Crystal & Symmetry & System & Functional & Maximum host-atom displacement [Å] \\
\hline
ScSb3Se4Te2 & Cm, No. 8 & neutral scandium self-interstitial, 30-atom cell & PBE+D3(BJ) & 0.449 \\